With CCSD(T)//ωB97X-D3(BJ), we obtain for the gas-phase ion-pair formation e⁻ + MeCH=NH → CH2CHNH⁺ (rearranged) + H⁻ + e⁻ (parent molecule: ethanimine) (remark: not checked against measurements) a thermodynamic threshold energy at 0 K of 11.37 eV. With r2SCAN-D4//ωB97X-D3(BJ), we obtain for the gas-phase dissociative electron attachment e⁻ + SF5 → SF4 + F⁻ (remark: not checked against measurements) a thermodynamic threshold energy at 0 K of -1.28 eV. With ωB97M-V//ωB97X-D3(BJ), we obtain for the gas-phase dissociative electron attachment e⁻ + triaz → (CH3)2CHNNNC(CH3)2⁻ + H (parent molecule: the neutral radical of the 1,3-diisopropyltriazenido ligand) (remark: not checked against measurements) a thermodynamic threshold energy at 0 K of 1.36 eV. Calculations on the gas-phase dissociative ionization e⁻ + Mg(NEtMe)(OH) → Mg(OH) + NEtMe⁺ (rearranged) + 2 e⁻ with r2SCAN-D4//ωB97X-D3(BJ) (remark: not checked against measurements) yield a thermodynamic threshold energy at 0 K of 8.01 eV. With B2GP-PLYP-D3(BJ)//ωB97X-D3(BJ), we obtain for the gas-phase dissociative electron attachment e⁻ + ZrCpBr3 → ZrCpBr2⁻ + Br (remark: not checked against measurements; a ground state's spin is unsure) a thermodynamic threshold energy at 0 K of 3.16 eV. With PBE0-D3(BJ)//ωB97X-D3(BJ), we obtain for the OH⁺ + RhF + 2e⁻ fragmentation channel of gas-phase RhF(OH) under electron impact (remark: not checked against measurements) a thermodynamic threshold energy at 0 K of 16.38 eV. Calculations on the gas-phase EI fragmentation pathway RuCl₂(CO)₂ + e⁻ → [RuCl₂(CO)]⁺ + CO + 2e⁻ with r2SCAN-D4//ωB97X-D3(BJ) (remark: not checked against measurements; a ground state's spin is unsure) yield a thermodynamic threshold energy at 0 K of 10.96 eV. Calculations on the gas-phase electron-impact dissociative ionization NCl + e⁻ → N⁺ + Cl + 2e⁻ with ωB97M-V//ωB97X-D3(BJ) (remark: not checked against measurements) yield a thermodynamic threshold energy at 0 K of 17.36 eV.